Calculated properties

formula & space group & case & functional & remark & result \\
\hline
Cr$_{2}$Nb$_{2}$CN & P4mm, no. 99 & (110)-oriented surface, film thickness 8.6 Å & SevenNet-0 (machine-learned potential) & - & surface energy γ 1.96 J/m^2 \\
zinc-blende cadmium selenide & F$\bar{4}$3m, no. 216 & $\mathrm{Ag_{Cd}}$ center, 1 of 16 replaced & DFT (r2SCAN) & doubtful & M$_{tot}$ per cell 0.241 μB; largest on-site spin moment 0.032 μB \\